Computed values

RPBE ΔSCF on r2SCAN+rVV10 geometries run on bare, distorted (100) surface of cubic TaN, surface Ta atom (bonded to 5 N, and to S of the adsorbate; 0.7 Å below the adsorbate-free surface's top heavy atom) beside intact adsorbed thiophene, coverage 0.65 per nm² (remark: its lab check passed, but had no case like this; the thin slab distorts; the surface is metastable, as it has a lower form; the slab is probably too thin, so it may be 0.4 eV off) finished: XPS chemical shift of Ta 4f7/2 from the substrate component = -0.17 eV